DFT-r2SCAN run on CdZnS2 (P-4m2) finished: mass density = 4.51 g/cc, formation energy ΔE_cp relative to the most competing phases = 19 meV atom⁻¹, cohesive energy E_c = 2.98 eV atom⁻¹
DFT-r2SCAN run on MnNd2N3 (Immm, orthorhombic) finished: heat of formation = -1.29 eV atom⁻¹
DFT-r2SCAN run on Pd2BaGeAs (I4mm, tetragonal) finished: calculated bandgap = 0.00 eV
r2SCAN+rVV10 run on TaBa2N3 (C2/c, monoclinic), (010) face finished: E_vac − E_CBM (semilocal DFT) = 0.07 eV, ionization potential (semilocal DFT) = 2.37 eV
DFT-r2SCAN run on Pd5MnGe (P4/mmm, tetragonal) finished: bulk elastic modulus = 158 GPa
r2SCAN+rVV10 run on SrTe2 (I4/mcm, tetragonal) finished: mass density = 5.51 g/cc, formation energy ΔE_cp relative to the most competing phases = 13 meV atom⁻¹, cohesive energy E_c = 3.66 eV atom⁻¹
DFT-PBEsol run on GaZn3Sr (I4mm, tetragonal) finished: volume per atom = 19.5 Å^3/atom
DFT-r2SCAN run on MgZn2-type Al2Hf finished: bulk elastic modulus = 128 GPa
r2SCAN+rVV10 run on VCuAl2 (P4/mmm) finished: heat of formation = -0.30 eV atom⁻¹
r2SCAN+U run on Sn15Ni16SiO48 (R3, rhombohedral) finished: volume per atom = 11.0 Å^3/atom
r2SCAN+U run on MoY2O5 (Pnma, orthorhombic) finished: energy to create one oxygen vacancy on a crystal facet = 4.38 eV
r2SCAN+rVV10 run on monoclinic AlGaO3, (100) face finished: VBM depth below vacuum = 7.12 eV